Calculated properties

Q: What does DFT (r2SCAN) give for M′-type NdTaO4?
A: The density is 8.13 g/cm³ and the energy above competing phases is -67 meV/atom.